According to ωB97X-D3(BJ), the protonolysis reaction NbI₅ + CH₃CH(CH₃)OH → Nb(CH₃CH(CH₃)O)I4 + HI in the gas phase has an entropy of activation at 298 K and 1 bar (singlet pathway, from separated reactants) of -184.0 J/(mol K) and a ZPE correction to the singlet barrier height measured from the isolated reactants of -13.3 kJ mol⁻¹.
At the ωB97X-D3(BJ) level, the gas-phase formation of SiF₃N(CH₃)₂ and HF from SiF₄ and HN(CH₃)₂ by protonolysis shows an entropy of activation at 298 K and 1 bar (singlet pathway, from separated reactants) of -159.7 J/(mol K) and a ZPE correction to the singlet barrier height measured from the isolated reactants of -5.0 kJ mol⁻¹.
According to ωB97X-D3(BJ), the vapor-phase ligand metathesis of TaH₃F₂ with SiH₄ giving TaH₄F and SiH₃F has an entropy of activation at 298 K and 1 bar (singlet pathway, from separated reactants) of -150.8 J/(mol K) and a ZPE correction to the singlet barrier height measured from the isolated reactants of 12.3 kJ mol⁻¹.
At the ωB97X-D3(BJ) level, the vapor-phase protolysis WO₂Cl₂ + (CH₃)₃CNH₂ -> WO₂((CH₃)₃CNH)Cl + HCl shows an entropy of activation at 298 K and 1 bar (singlet pathway, from separated reactants) of -180.6 J/(mol K) and a ZPE correction to the singlet barrier height measured from the isolated reactants of -9.6 kJ mol⁻¹.
According to ωB97X-D3(BJ), the vapor-phase ligand metathesis of SiH₂I₂ with SiCl(CH₃)₃ giving SiHClI₂ and SiH(CH₃)₃ has an entropy of activation at 298 K and 1 bar (singlet pathway, from separated reactants) of -172.3 J/(mol K) and a ZPE correction to the singlet barrier height measured from the isolated reactants of 3.3 kJ mol⁻¹.
At the ωB97X-D3(BJ) level, the gas-phase abstraction Ir(Me-amd)(CO)2 + O → Ir(CH3NC(CH3)NCH2)(CO)2 + OH (Me-amd: N,N'-dimethylacetamidinate) shows an entropy of activation at 298 K and 1 bar relative to the separated reactants on the triplet path of -148.9 J/(mol K) and a ΔE_ZPE (triplet TS minus separated reactants) of -7.7 kJ mol⁻¹.
At the ωB97X-D3(BJ) level, the gas-phase oxidative addition NbHCp2 + NH3 → NbH2(NH2)Cp2 shows an entropy of activation at 298 K and 1 bar relative to the separated reactants on the triplet path of -137.4 J/(mol K) and a ΔE_ZPE (triplet TS minus separated reactants) of -8.6 kJ mol⁻¹.
According to ωB97X-D3(BJ), the gas-phase abstraction Zn(C2H5)2 + NH2 → Zn(C2H4)(C2H5) + NH3 has an entropy change from separated reactants to the transition state on the doublet potential energy surface at 298 K and 1 bar of -149.9 J/(mol K) and a zero-point energy correction to the activation enthalpy from separated reactants (doublet pathway) of -1.4 kJ mol⁻¹.
According to ωB97X-D3(BJ), SnCl₂ + Si₂Cl₆ → Sn(SiCl₃)Cl + SiCl₄ (silylation, gas phase) has an entropy of activation at 298 K and 1 bar (singlet pathway, from separated reactants) of -183.9 J/(mol K) and a ZPE correction to the singlet barrier height measured from the isolated reactants of 1.1 kJ mol⁻¹.
According to ωB97X-D3(BJ), the gas-phase protonolysis SiH₂(N(CH₃)₂)(NH₂) + NH₃ → SiH(N(CH₃)₂)(NH₂)₂ + H₂ has an entropy of activation at 298 K and 1 bar (singlet pathway, from separated reactants) of -167.4 J/(mol K) and a ZPE correction to the singlet barrier height measured from the isolated reactants of 0.8 kJ mol⁻¹.
At the ωB97X-D3(BJ) level, the gas-phase formation of AlHI₂ and CH₄ from AlH(CH₃)I and HI by protonolysis shows an entropy of activation at 298 K and 1 bar (singlet pathway, from separated reactants) of -149.4 J/(mol K) and a ZPE correction to the singlet barrier height measured from the isolated reactants of 2.3 kJ mol⁻¹.
According to ωB97X-D3(BJ), the gas-phase formation of BBr₂OOH and HBr from BBr₃ and H₂O₂ by protonolysis has an entropy of activation at 298 K and 1 bar (singlet pathway, from separated reactants) of -153.6 J/(mol K) and a ZPE correction to the singlet barrier height measured from the isolated reactants of -8.8 kJ mol⁻¹.
According to ωB97X-D3(BJ), the gas-phase oxidative addition Ni(PF3)3 + CH3CH2I → Ni(C2H5)I(PF3)3 has an entropy of activation at 298 K and 1 bar (singlet pathway, from separated reactants) of -185.9 J/(mol K) and a ZPE correction to the singlet barrier height measured from the isolated reactants of 0.5 kJ mol⁻¹.
At the ωB97X-D3(BJ) (ωB97X-V for some structures) level, the gas-phase silylation Ni(tmeda)Cl2 + SiHCl3 → Ni(SiCl3)(tmeda)Cl + HCl (tmeda: tetramethylethylenediamine) shows an entropy of activation at 298 K and 1 bar relative to the separated reactants on the triplet path of -180.1 J/(mol K) and a ΔE_ZPE (triplet TS minus separated reactants) of -9.0 kJ mol⁻¹.
At the ωB97X-D3(BJ) level, the vapor-phase ligand metathesis of Nb(CH₃)₃Cl₂ with Zn(C₂H₅)₂ giving Nb(C₂H₅)(CH₃)₂Cl₂ and Zn(C₂H₅)(CH₃) shows an entropy of activation at 298 K and 1 bar (singlet pathway, from separated reactants) of -215.4 J/(mol K) and a ZPE correction to the singlet barrier height measured from the isolated reactants of 7.6 kJ mol⁻¹.
At the ωB97X-D3(BJ) level, the gas-phase formation of VO(NH₂NH)Cl₂ and HCl from VOCl₃ and N₂H₄ by protonolysis shows an entropy of activation at 298 K and 1 bar (singlet pathway, from separated reactants) of -183.6 J/(mol K) and a ZPE correction to the singlet barrier height measured from the isolated reactants of 2.6 kJ mol⁻¹.